Calculated properties

r2SCAN on HSE06 geometries predicts that a Ga atom occupying an In lattice site complexed with the F interstitial in bixbyite indium sesquioxide (charge 0, spin 1/2, on the In site with 6 O at a mean 2.18 Å, about C1 symmetry, nucleus: In with 1 F at 2.14 Å and 6 O at 2.15 to 2.27 Å, 2.24 Å from the atom with the most spin) (remark: the isotropic part lacks core polarization) has an isotropic ¹¹⁵In hyperfine coupling a of -51.5 MHz and an axial ¹¹⁵In hyperfine coupling b (A∥ = a + 2b) of -1.17 MHz.